- Co(0001) with 4.8 Cl per nm² on its terrace, etch step *CoCl2 + *Cl → CoCl3(g) (the Co is an adatom, and takes Cl from the terrace), 0.84 nm² cell: rev-vdW-DF2//r2SCAN+rVV10 (remark: not checked against measurements) reaction energy with the adsorbed products as the final state 0.12 eV
- Mo (Im-3m), in shear on (110) along [1-10], other stresses relaxed: r2SCAN G (small strain) 162 GPa
- bare Ru(0001) vs. methylated a-SiO2 as a SiOCH model (2.8 nm⁻² Si-CH3, 1.4 nm⁻² OH), initial uptake of RuO4 after the inhibitor bis(dimethylamino)dimethylsilane (100 Pa; a full layer wherever it stays), precursor pressure of 10 Pa: transition-state theory on r2SCAN+rVV10 (no better than guessing on published processes) (remark: this method missed its lab check on sticking probabilities; first steps on ideal surfaces, not a film's selectivity; one patch of a glass that a learned potential made; the slab may have a lower form; this approach missed its lab check on selectivity; uptake on Ru(0001) is rough; uptake on SiOCH may be too low) orders of magnitude by which uptake on Ru(0001) is faster than on SiOCH at 150 °C 1.0
- loss of neutral SiF2 on electron ionization of gaseous SiF2(OSiH3) to leave a rearranged SiH3O⁺ cation and 2 free electrons: r2SCAN-D4//ωB97X-D3(BJ) (remark: not checked against measurements) 0 K thermochemical limit for the reaction 10.16 eV
- the aqueous oxidation of the Ge-H bond of GeF3-H by H2O2, 3 further explicit waters, etchant at 1 mol/L, multistep oxidation: DLPNO-CCSD(T)/CBS//B3LYP-D4 plus ωB97M-V/SMD solvation (remark: this method missed its lab check) Gibbs free energy of association of the separated reactants into the reactant complex at 25 °C 38.9 kJ mol⁻¹, Gibbs energy of the first transition state relative to the separated reactants (2 Ge-O bonds form, 25 °C) 55.5 kJ/mol, Gibbs free energy of the first intermediate (adduct) relative to the separated reactants at 25 °C 31.1 kJ mol⁻¹, Gibbs energy ΔG of the 2nd intermediate (addition complex) relative to the infinitely separated reactants at 25 °C 61.5 kJ mol⁻¹, Gibbs energy of the third transition state relative to the separated reactants (H-O forms, Ge-H breaks and O-O breaks, 25 °C) 125.3 kJ/mol, relative free energy of the product complex (PC) at 25 °C, with the sum of the isolated reactants set to zero -368.8 kJ mol⁻¹
- bare TiN(100) surface, bis(tert-butylimido)bis(dimethylamido)molybdenum adsorbed, 1.78 nm² supercell, gas pressure 10 Pa: transition-state theory on r2SCAN+rVV10 (remark: not checked against measurements) log10 θ_eq of the intact molecule at 250 °C, neglecting reactions 0.0
- dried amorphous SiO2, with strained, exposed Si and 1.4 free OH per nm², Zr atom (in Cl3Zr; bonded to 3 Cl, and to O of the surface) of reacted ZrCl4 (split into Cl3Zr (on O) and Cl (on Si)), coverage 0.69 per nm²: r2SCAN on r2SCAN+rVV10 geometries (remark: one small patch, and a learned potential made the glass; the surface is metastable, as it has a lower form; other products may be lower) Q_Bader of Zr (ground state) 2.41 e, q_Bader(Zr) with the core hole (hole charge included) 2.38 e, adsorbate Bader electron gain in the core-hole state (overstates charge transfer) 0.28
- one Ar atom on free-standing graphene with a 21.8° tilt boundary of pentagons and heptagons, at the transition state for passing through: r2SCAN+rVV10 (remark: bonds of the sheet break open) E_def(sheet) 9.14 eV, total magnetic moment 0.00 μB
- 4H-SiC (P63mc), Cr on Si's site, 4H polytype, charge +1, spin 1/2, on the hexagonal site of Si, about C1 symmetry, nucleus: Si with 4 C at 1.87 to 1.91 Å, 3.1 Å from the atom with the most spin, the lower in isotropic coupling's size of 2 such: r2SCAN on HSE06 geometries (remark: the isotropic part lacks core polarization) isotropic hyperfine constant a(²⁹Si) -13.6 MHz, anisotropic part b of the silicon-29 hyperfine interaction (where A∥ = a + 2b) -1.17 MHz
- zinc blende Al0.75Sc0.25N with Mg on 4.17% of the cation sites and O on 4.17% of the anion sites, stress-free, one quasi-random Al34Sc12Mg2N46O2 cell: r2SCAN+rVV10 N effective coordination number 3.9, average bond length of N 1.935 Å, O effective coordination number 3.7, average bond length of O 1.984 Å
- hydroxylated (-111) face of monoclinic-phase HfO2 bearing 2.3 terminal and 2.3 bridging OH groups per square nanometer, Cl atom (bonded to Ta, and to Hf of the surface; Cl-Ta 2.53 Å, Cl-surface Hf 2.89 Å) of intact adsorbed TaCl5, coverage = 0.76/nm2: r2SCAN ΔSCF on r2SCAN+rVV10 geometries (remark: not checked against measurements; a bond of the surface opens) Cl 2p3/2 CLS (ref. Cl bonded to Ta in TaCl5 gas, heavy-neighbour distance 2.32 Å) -1.75 eV, initial-state part of the Cl 2p3/2 shift (relative to Cl bonded to Ta in gaseous TaCl5, 2.32 Å from its heavy neighbour) -0.69 eV, final-state (screening) part of the Cl 2p3/2 shift (relative to Cl bonded to Ta in gaseous TaCl5, 2.32 Å from its heavy neighbour) -1.06 eV
- gas-phase reaction e + IrO → O⁺ + Ir + 2e: CCSD(T)//ωB97X-D3(BJ) (remark: not checked against measurements; some of this molecule's thresholds have a large triples correction; includes a large, rough spin-orbit shift; a ground state's spin is unsure) 0 K thermochemical limit for the reaction 18.13 eV